Calculated properties

According to r2SCAN, GeIrO3 [P-1] has a volume of 10.4 Å³/atom. According to r2SCAN+rVV10, CuMg2AlTe4 [I-42m] has a volume of 30.1 Å³/atom. According to r2SCAN+U, Fe3GaO6 [Pna21] has a volume of 10.6 Å³/atom. At the r2SCAN level, ScTi2Mn [C2/m] shows a volume of 17.4 Å³/atom. According to r2SCAN, Ru$_2$TiO$_6$ [C2/m] has a volume of 10.3 Å³/atom. According to r2SCAN, Mn$_3$Ge$_7$ [Im$\bar{3}$m] has a volume of 15.8 Å³/atom. According to r2SCAN, AuCo$_4$Cu$_5$Ca$_2$Ge$_4$O$_{24}$ [P2/m] has a volume of 9.3 Å³/atom. According to r2SCAN+rVV10, CrPt$_3$CuS$_5$ [P3m1] has a volume of 17.4 Å³/atom. According to r2SCAN, InYBa$_3$Sb$_4$ [Pna2$_1$] has a volume of 39.1 Å³/atom. At the r2SCAN level, Li4Hf2TiS6 [P21/m] shows a volume of 16.5 Å³/atom. According to r2SCAN, NbVCo [Imma] has a volume of 13.8 Å³/atom. According to r2SCAN+rVV10, CoRhZrTe6 [P21/m] has a volume of 25.4 Å³/atom.